Simulation summary

When SnCSe4 (C2) (at 7.5 GPa) is calculated with TPSS, the density of states within about 0.4 eV of the Fermi level is 0.392 states/eV per atom.

We ran HSE06@PBE on anti-CdCl2-type Cs2O (R-3m) (-1.2% biaxial strain in the (0001) plane) and found that its computed band gap is 2.31 eV. In the lab, unstrained Cs2O (R-3m) shows a band gap of 2.0 eV (approximate).

We ran PBE on LiFeO2 (No. 160) (remark: not the ground state) and found that its density is 4.059 g/cm³, its mean distance to the nearest neighbour is 2.071 Å, its lattice constant a is 2.951 Å, its lattice constant c is 15.42 Å and its mean distance from the Fe site to its 6 nearest neighbours is 2.057 Å. In experiments on LiFeO2 (cubic, Fm-3m), the density is 4.368 g/cm³ (single crystal).

When CdSnGa4O8 (F-43m) is calculated with PBEsol, the energy of formation is -1.67 eV per atom.

We ran rev-vdW-DF2 on InB2N3 (No. 194) and found that its volume is 13.1 Å³ per atom.

When H2InFeO4 (No. 6) is calculated with MACE-MPA-0 (machine-learned potential) (remark: not the ground state; without LO-TO splitting), the top optical phonon is 2678 cm⁻¹.

When Sr2ZrNbO6 (P4/mmm) is calculated with PBEsol, the density is 5.580 g/cm³, the mean distance to the nearest neighbour is 2.192 Å, the lattice constant a is 4.075 Å, the lattice constant c is 8.160 Å and the mean distance from the Nb site to its 5 nearest neighbours is 2.021 Å.

We ran PBE+D3(BJ) on BiIr2NbS8 (No. 31) (biaxially strained by -2% in the (001) plane) and found that its volume is 19.5 Å³ per atom.

When Ba2SrTi3O9 (Amm2) (-1.5% uniaxial strain along [100]) is calculated with PBE, the energy relative to the unstrained cell is 1.730 meV/atom and the uniaxial stress, positive in tension is -2.778 GPa.

We ran HSE06@PBE on Mg2CdZn3O6 (No. 156) (+2% (11-20) biaxial strain, out-of-plane dimension fixed) and found that its computed smallest direct gap is 2.555 eV.

We ran SevenNet-0 (machine-learned potential) on La2Y3LuO9 (No. 8) and found that its lowest optical phonon at the zone centre (negative if imaginary) is 59.60 cm⁻¹.

We ran r2SCAN on CdSn3O4 (No. 99) and found that its hole mass (harmonic mean over directions) is 0.902 m_e.

We ran PBEsol on cubic perovskite RbZnF3 (No. 221) (biaxially strained by +2% in the (110) plane) and found that its mean electron mass is 0.42 electron masses.

When Ba2ZrTiO6 (No. 123) (uniaxial [110] strain of +1%) is calculated with rigid-ion Morse (force field), the volume is 13.8 Å³ per atom.

When SnGeN2 (No. 46) is calculated with r2SCAN, the lattice constant a is 5.664 Å, the lattice constant b is 7.734 Å, the lattice constant c is 5.093 Å, the density is 6.531 g/cm³, the mean distance to the nearest neighbour is 1.954 Å and the shortest distance from Ge to its first shell of neighbours is 1.828 Å.

We ran PBEsol on AlMoN2 (P-3m1) (at 1.5 GPa) and found that its change in volume is -0.474 %.

When MgCdPCl (No. 25) is calculated with HSE06, the computed smallest direct gap is 2.457 eV.

When PbAl2ZrO6 (No. 44) is calculated with GLLB-SC, the computed band gap is 4.32 eV.

When SrHfSb2Te2 (No. 99) (biaxially strained by -2.25% in the (100) plane) is calculated with PBE (remark: without LO-TO splitting), the top optical phonon is 150 cm⁻¹.

When Ca3PbF8 (No. 65) is calculated with HSE06@PBE, the computed smallest direct gap is 6.450 eV.

When Al3P2As (Cm) (on the lattice of Ga3P2As) is calculated with LDA, the hole mass (harmonic mean over directions) is 0.390 m_e.

When KLaNiO3 (C2/m) is calculated with PBE+U, the net moment is 0.00 μB per atom.

When LiCdH2 (No. 123) (pressure: 2.5 GPa) is calculated with PBEsol, the volume is 10.9 Å³ per atom.

When La2MnAlSe6 (No. 123) is calculated with PBEsol, the volume is 22.8 Å³ per atom.